r2SCAN shifted to the HSE06 gap run on TiP2O7 (C2/c) finished: direct-transition absorption onset at α = 1 × 10⁴ cm⁻¹ = 4.72 eV, theoretical absorption onset energy minus bandgap = 0.13 eV, direct-transition absorption onset at α = 10 × 10⁴ cm⁻¹ = 4.83 eV, direct absorption coefficient at 589 nm = 0.00 per μm, ideal PCE at 0.5 μm absorber thickness (direct transitions only) = 0.0 %
DFT-r2SCAN run on CaMg3In2 (C2/m) finished: width of the hyperbolic frequency range = 0.00 eV, mean ε2 over 800–2500 nm (interband only, no Drude term) = 49
DFT-r2SCAN run on Tl2PdPt3S6 (P-3m1) finished: volume = 21.8 Å³/atom
DFT-r2SCAN run on Y4GaSe2S (P2/m) finished: C46 = 21.1 GPa
r2SCAN+rVV10 run on SnBS3 (P2_1/c) finished: in-plane effective electron mass m*e,∥ = 0.37 m_e, electron DOS effective mass = 1.3 m_e, effective DOS Nc (T = 300 K) = 3.5e+19 cm⁻³, ΔE to next CB = 0.00 eV, mh* = 1.6 m_e, hole effective mass parallel to the layers = 1.3 m_e
DFT-r2SCAN run on Nb2VIr (P4_2/mmc) finished: bare intraband plasma frequency ħω_p = 3.54 eV, smallest principal value of unscreened ħω_p = 2.89 eV, energy of the lowest-lying plasmon = 16.29 eV, localized surface plasmon resonance quality factor −ε1/ε2 at 633 nm = 0.12, solar absorptance at zero transmittance = 34 %, luminous transmittance of a 10 nm thick film = 12 %
DFT-r2SCAN run on SrPtP2 (P2/m) finished: mean Sr Bader volume = 18.7 Å^3, mean Pt Bader volume = 24.9 Å^3, mean P Bader volume = 21.7 Å^3
DFT-r2SCAN run on Sc2InSe (R3m) finished: normalized volume derivative of the magnetic moment, (V/M)(dM/dV) = 2.99, incompressibility K = 72.1 GPa
DFT-r2SCAN run on Ag12Au6Al (R-3) finished: Ag 4d electron count per atom (filled states) = 9.9, EF-referenced center of mass of the occupied Ag 4d partial DOS = -4.59 eV, Au 5d electron count per atom (filled states) = 9.8, EF-referenced center of mass of the occupied Au 5d partial DOS = -4.57 eV, Al 3p electron count per atom (filled states) = 2.7, EF-referenced center of mass of the occupied Al 3p partial DOS = -4.30 eV
DFT-r2SCAN run on Hf2TaFe5B2 (P4/mbm) finished: net spin moment = 0.11 μB per atom
r2SCAN+rVV10 run on La4GeTe2Se (P2/m) finished: partial DOS of Se 4p states at EF per eV and Se atom = 0.041
DFT-r2SCAN run on La3Ga (P6_3/mmc) finished: shortest La–Ga distance = 3.25 Å, smallest lanthanum–lanthanum separation d_min = 3.25 Å
r2SCAN+U shifted to the HSE06 gap run on Co2CrV3(PO4)6 (P1) finished: refractive index n (λ → ∞) = 1.98, high-frequency dielectric constant = 3.90, index of refraction at 589 nm = 1.68, birefringence in the long-wavelength limit = 0.175, optical anisotropy Δn (589 nm) = 0.258, direct-transition absorption onset at α = 1 × 10⁴ cm⁻¹ = 1.51 eV
r2SCAN shifted to the HSE06 gap run on In6Sn8S19 (P1) finished: refractive index n (λ → ∞) = 3.09, high-frequency dielectric constant = 9.56, index of refraction at 589 nm = 3.56, birefringence in the long-wavelength limit = 0.053, optical anisotropy Δn (589 nm) = 0.251, direct-transition absorption onset at α = 1 × 10⁴ cm⁻¹ = 1.38 eV
r2SCAN+U run on MgFeAlO4 (Imma) finished: convex hull distance ΔE_hull = 31 meV atom⁻¹, density = 4.10 g/cc
DFT-r2SCAN run on NiPdSi (P-62m) finished: C11 = 286 GPa, C12 = 156 GPa, C13 = 181 GPa, C33 = 243 GPa, C44 = 111 GPa
DFT-r2SCAN run on Y2HfPt9 (P4/mmm) (remark: metallic, and in good metals electrons carry most of the heat) finished: ratio of bulk to shear moduli (K/G) = 2.34, longitudinal wave speed cL = 4.28 km s⁻¹, sound velocity vT (shear mode) = 2.23 km s⁻¹, average elastic wave velocity vm = 2.50 km s⁻¹, θ_Debye = 290 K, κL,min = 0.74 W m-1 K-1
DFT-r2SCAN run on Au3Sb (Pm-3m) finished: bare intraband plasma frequency ħω_p = 7.12 eV, energy of the lowest-lying plasmon = 12.89 eV, localized surface plasmon resonance quality factor −ε1/ε2 at 633 nm = 0.50, solar absorptance at zero transmittance = 30 %, luminous transmittance of a 10 nm thick film = 18 %, mean ε2 over 800–2500 nm (interband only, no Drude term) = 26
DFT-r2SCAN run on La2NiPt4Sn3 (P-4m2) finished: net spin moment = 0.02 μB per atom
r2SCAN+rVV10 run on Ag8BiTe6 (R-3) finished: volume = 25.6 Å³/atom
DFT-r2SCAN run on NiRh5S8 (F-43m) finished: Ni-site Vzz = 0.00 ×10²¹ V/m²
DFT-r2SCAN run on ScAgIn2 (P4/mmm) finished: shortest Ag–In distance = 3.08 Å, shortest Sc–In distance = 3.08 Å
DFT-r2SCAN run on Nb2Co2Ni (Immm) finished: partial DOS of Nb 4d states at EF per eV and Nb atom = 0.79, partial DOS of Co 3d states at EF per eV and Co atom = 0.55, partial DOS of Ni 3d states at EF per eV and Ni atom = 0.63
DFT-r2SCAN run on Rb2KZnF6 (I4/m) finished: L* = 30, a* value = 12, b* value = -38, CIELAB chroma = 39